{"formula": "Ge2Mo3Si4", "sg": "I4/mmm, no. 139", "case": "(110) slab, 9.1 Å film", "xc": "BEEF-vdW", "remark": "doubtful: it includes the strain energy of another functional's geometry", "surface formation energy [J/m2]": 2.10}
{"formula": "Al2PAs", "sg": "Pca21", "case": "(100) surface, 6.8 Å film", "xc": "DFT (PBEsol)", "surface formation energy [J/m2]": 0.52}
{"formula": "Pd3Ge", "sg": "Pnma", "case": "(010) surface, 11.6 Å film", "xc": "r²SCAN+SOC", "remark": "doubtful: it includes the strain energy of another functional's geometry", "surface formation energy [J/m2]": 1.64}
{"formula": "RhCo4Ga5", "sg": "P4/mmm", "case": "(110) surface, 6.1 Å film", "xc": "DFT-LDA", "remark": "doubtful: it includes the strain energy of another functional's geometry", "surface formation energy [J/m2]": 1.97}
{"formula": "Al7Co2Fe2", "sg": "C2/m, no. 12", "case": "(010) slab, 3.7 Å film", "xc": "DFT (PBEsol)", "surface formation energy [J/m2]": 2.34}
{"formula": "MgZr3", "sg": "R-3m, no. 166", "case": "(11-20) slab, 12.7 Å film", "xc": "PET-MAD-S 1.6 (machine-learned potential)", "surface formation energy [J/m2]": 1.55}
{"formula": "Al3CuGa2Y3", "sg": "P-62m, no. 189", "case": "(10-10) slab, 12.0 Å film", "xc": "MACE-MPA-0 (machine-learned potential)", "surface formation energy [J/m2]": 1.24}
{"formula": "Ru3Rh3Co", "sg": "R3m", "case": "(11-20) surface, 6.6 Å film", "xc": "MACE-MPA-0 (machine-learned potential)", "surface formation energy [J/m2]": 2.52}
{"formula": "ZrPd2Al5", "sg": "I4/mmm", "case": "(100) surface, 8.2 Å film", "xc": "HSE06 hybrid DFT", "remark": "doubtful: it includes the strain energy of another functional's geometry", "surface formation energy [J/m2]": 1.73}
{"formula": "Ni2CuIn2", "sg": "P-3m1", "case": "(10-10) surface, 10.7 Å film", "xc": "DFT (PBEsol)", "surface formation energy [J/m2]": 1.67}
{"formula": "CoAg3Cu2", "sg": "P3m1", "case": "(11-20) surface, 4.1 Å film", "xc": "HSE06 hybrid DFT", "remark": "doubtful: it includes the strain energy of another functional's geometry", "surface formation energy [J/m2]": 1.06}
{"formula": "AlN2Y", "sg": "Pna21, no. 33", "case": "(010) slab, 10.5 Å film", "xc": "r²SCAN+D3(BJ)-ATM", "surface formation energy [J/m2]": 1.72}
{"formula": "PtAl4Si", "sg": "R-3m", "case": "(10-10) surface, 7.3 Å film", "xc": "r2SCAN meta-GGA", "surface formation energy [J/m2]": 1.30}
{"formula": "Ag2MgZn", "sg": "Fm-3m, no. 225", "case": "(110) slab, 11.3 Å film", "xc": "DFT (PBEsol)", "surface formation energy [J/m2]": 1.02}
{"formula": "DyIn2Ni", "sg": "Cmcm, no. 63", "case": "(001) slab, 3.7 Å film", "xc": "r²SCAN+SOC", "remark": "doubtful: it includes the strain energy of another functional's geometry", "surface formation energy [J/m2]": 1.27}
{"formula": "rubidium difluoroiodate", "sg": "Pca21, no. 29", "case": "(100) slab, 12.7 Å film", "xc": "r²SCAN+rVV10", "surface formation energy [J/m2]": 0.32}
{"formula": "Fe4Pt", "sg": "I4/m", "case": "(110) surface, 13.8 Å film", "xc": "r²SCAN+rVV10", "remark": "doubtful: it includes the strain energy of another functional's geometry", "surface formation energy [J/m2]": 2.99}
{"formula": "Cu4Pt5", "sg": "I4/mmm, no. 139", "case": "(100) slab, 16.1 Å film", "xc": "DFT (PBEsol)", "surface formation energy [J/m2]": 1.95}
{"formula": "Ti2Pd2In", "sg": "P4/mbm", "case": "(100) surface, 3.7 Å film", "xc": "DFT-LDA", "remark": "doubtful: it includes the strain energy of another functional's geometry", "surface formation energy [J/m2]": 2.02}
{"formula": "La4Se3Sn", "sg": "I4/mmm, no. 139", "case": "(100) slab, 9.2 Å film", "xc": "DFT (PBEsol)", "surface formation energy [J/m2]": 0.58}
{"formula": "AuIrSn4", "sg": "P4/mmm, no. 123", "case": "(101) slab, 11.3 Å film", "xc": "PET-OMat-S (machine-learned potential)", "surface formation energy [J/m2]": 0.44}
{"formula": "lithium monoarsenide", "sg": "P21/c, no. 14", "case": "(001) slab, 9.4 Å film", "xc": "PET-MAD-S 1.6 (machine-learned potential)", "surface formation energy [J/m2]": 0.28}
{"formula": "Cr4FeNb5", "sg": "P4/mmm, no. 123", "case": "(101) slab, 12.0 Å film", "xc": "r²SCAN+rVV10", "surface formation energy [J/m2]": 2.78}
{"formula": "GeMnSr", "sg": "P4/nmm, no. 129", "case": "(100) slab, 9.9 Å film", "xc": "HSE12", "remark": "doubtful: it includes the strain energy of another functional's geometry", "surface formation energy [J/m2]": 1.16}